Calculated properties

W_5 on α-cristobalite SiO2(101) with 4.9 F/nm², lowest-energy geometry found, no chemical reaction with the support / PBEsol (remark: the same calculation in r2SCAN+rVV10 missed its lab check; a much lower form may have been missed; rests on an intact structure that is metastable against reacting with the surface) / energy required to detach a single atom from the cluster onto the bare surface as an isolated adatom 7.79 eV
Rh_3 on clean α-MoO3(010), lowest-energy geometry found, no chemical reaction with the support / rev-vdW-DF2 (remark: the same calculation in r2SCAN+rVV10 missed its lab check; an atom lies within the surface) / energy required to detach a single atom from the cluster onto the bare surface as an isolated adatom 0.50 eV
5-atom bismuth cluster on the (0001) surface of ruthenium, lowest-energy geometry found, no chemical reaction with the support / r²SCAN+rVV10 (remark: this method missed its lab check; a larger cell may hold a lower, longer shape) / energy required to detach a single atom from the cluster onto the bare surface as an isolated adatom -0.09 eV
clean ZrN(100) surface with an adsorbed Ru_3 cluster, lowest-energy geometry found, no chemical reaction with the support / RPBE (remark: the same calculation in r2SCAN+rVV10 missed its lab check; the program warned about an electronic state) / energy required to detach a single atom from the cluster onto the bare surface as an isolated adatom 0.70 eV
3-atom Pd cluster on CH3-covered Si(111) with full coverage of one CH3 on each top-layer Si atom, lowest-energy geometry found, no chemical reaction with the support / r²SCAN+rVV10 (remark: this method missed its lab check; may include a change of the surface itself; an atom lies within the surface; includes the cost of raising sunken adatoms to the surface; a much lower form may have been missed; rests on an intact structure that is metastable against reacting with the surface) / energy required to detach a single atom from the cluster onto the bare surface as an isolated adatom -1.39 eV
clean TiC(100) surface with an adsorbed W_4 cluster, lowest-energy geometry found, no chemical reaction with the support / r²SCAN+rVV10 (remark: this method missed its lab check; rests on an intact structure that is metastable against reacting with the surface) / energy required to detach a single atom from the cluster onto the bare surface as an isolated adatom 2.97 eV
graphene-supported Mo_6 cluster, lowest-energy geometry found, no chemical reaction with the support / rev-vdW-DF2 (remark: the same calculation in r2SCAN+rVV10 missed its lab check; the program warned about an electronic state) / energy required to detach a single atom from the cluster onto the bare surface as an isolated adatom 4.59 eV